Computed values

cubic Cs₂NaScH₆(110) [Fm3̄m, no. 225], 12.5 Å slab / DFT (PBEsol) / computed bandgap 2.37 eV
monoclinic Sc₄BBrCl₄(010) [C2/m, no. 12], 3.6 Å slab / hybrid DFT (HSE06) / CBM depth below vacuum 2.42 eV
tetragonal Mo₄Ge₃Si₅ [P4mm, no. 99] / OFR2 / near-Fermi-level density of states (DOS, window half-width ≈ 0.4 eV) 0.155 states/eV per atom
tetragonal GdB₄ [P4/mbm, no. 127], N replacing B (site 3 of 3), substitution level 1/32 / PET-OMat-S (machine-learned potential) / energy of substitution 2.11 eV
cubic Nb₁₂SeS₃ [Fm3̄, no. 202] / DFT (r2SCAN) / near-Fermi-level density of states (DOS, window half-width ≈ 0.4 eV) 0.525 states/eV per atom
orthorhombic NiCu₅Al₂ [Fddd, no. 70] / DFT (PBEsol) / near-Fermi-level density of states (DOS, window half-width ≈ 0.4 eV) 0.376 states/eV per atom
TlAlF4 [C2/c], neutral F vacancy (1-fold site), 24-atom cell, from the pure elements / hybrid DFT (HSE06) (remark: doubtful: it includes the strain energy of another functional's geometry) / formation energy E_f 5.88 eV
monoclinic AlNbO₄(001), 18.5 Å slab / DFT (r2SCAN) / mean nearest-neighbor separation 1.858 angstrom / slab thickness d between the centres of the outermost atoms 16.96 angstrom / min. internuclear distance 1.788 angstrom
monoclinic RbTl₂ClBr₂ [Cm, no. 8] / DFT (r2SCAN) / mean atomic volume 37.1 Å³ per atom
MnCo5Ga2 [I4/mmm], (100) surface, 10.0 Å film / GAM / near-Fermi-level density of states (DOS, window half-width ≈ 0.2 eV) 0.852 states/eV per atom / spin polarization near the Fermi level -53.54 % / maximum spin magnetic moment on a single atom 3.712 Bohr magnetons
monoclinic SrBiO₃ [C2/c, no. 15] / AK13 / computed largest gap near E_F 0.893 eV / computed energy separation between the highest filled and lowest empty states 0.893 eV
ScPdAg [Cmcm], (001) surface, 10.7 Å film / hybrid DFT (HSE06) / E_vac − E_F 3.87 eV
orthorhombic Fe₃Al₂B₂ [Cmmm, no. 65] / DFT (r2SCAN) / near-Fermi-level density of states (DOS, window half-width ≈ 0.2 eV) 0.442 states/eV per atom / spin polarization near the Fermi level 60.08 % / Hill shear modulus 95.99 GPa / Hill-averaged Young's modulus 242.7 GPa / maximum spin magnetic moment on a single atom 1.433 Bohr magnetons / Poisson's ratio (Hill) 0.264
tetragonal Sc₄RhGa₃(110) [P4/mmm, no. 123], 7.0 Å slab / HSEsol / computed bandgap 0.00 eV
monoclinic SnPt₃Se₈ [C2/m, no. 12], neutral Se vacancy (site 3 of 4), 24-atom supercell, elemental reference states / rVV10 (remark: doubtful: it relaxed to a cell whose proportions differ from the given one's by over 8%) / formation energy E_f 1.84 eV
perovskite CaSnO₃, Pb replacing Sn, substitution level 1/8 / hybrid DFT (HSE06) / unit-cell edge length a 5.700 angstrom / cell parameter along the b axis 7.921 angstrom / unit-cell parameter c 5.528 angstrom / average distance from the dopant site to its 6 nearest neighbors 2.138 angstrom / volume change per atom 1.196 %
PtPd2Au [C2/m], (11-20) surface, 8.3 Å film / EAM (force field) / surface energy per unit area 1.78 J m⁻²
tetragonal PrTeCl(100) [P4/nmm, no. 129], 4.4 Å slab / PBEsol+U / maximum spin magnetic moment on a single atom 1.933 Bohr magnetons
tetragonal Pt₂SeS [P4₂, no. 77] / hybrid DFT (HSE06) / computed bandgap 1.09 eV
rhombohedral Sr₃SmRhO₆ [R3̄c, no. 167], Pd replacing Rh, substitution level 1/4 / DFT (r2SCAN) / cell spin magnetic moment 13 Bohr magnetons / maximum spin magnetic moment on a single atom 4.973 Bohr magnetons
orthorhombic Ca₃MnN₄ [Pmn2₁, no. 31], Sc replacing Ca (site 1 of 2), substitution level 1/12 / DFT (r2SCAN) / unit-cell edge length a 7.293 angstrom / cell parameter along the b axis 6.511 angstrom / unit-cell parameter c 5.118 angstrom / average distance from the dopant site to its 5 nearest neighbors 2.258 angstrom / volume change per atom -1.619 %
tetragonal FeRh₂Co(100) [I4̄m2, no. 119], 5.5 Å slab / PBEsol+DMFT / largest lasting magnetic moment of any d shell in the paramagnetic regime 2.737 Bohr magnetons / largest instantaneous d-electron local moment 2.908 Bohr magnetons
TiVC [I-4m2], (100) surface, 6.2 Å film / WC / near-Fermi-level density of states (DOS, window half-width ≈ 0.2 eV) 0.795 states/eV per atom
trigonal InSnSb(112̄0) [P3m1, no. 156], 4.3 Å slab / DFT (r2SCAN) / E_vac − E_F 4.26 eV